When Br substituting for Se in arsenic selenide (As$_{2}$Se$_{3}$) (C2/m, No. 12) (at the 4i position with 3 As nearest neighbours at 2.62 Å on average) is calculated with HSE, the minimum Br–As interatomic distance in charge state +1 is 2.68 angstrom, the displacement of Br from the lattice site in charge state +1 is 0.06 angstrom, the minimum Br–As interatomic distance in charge state -1 is 2.55 angstrom and the displacement of Br from the lattice site in charge state -1 is 0.45 angstrom.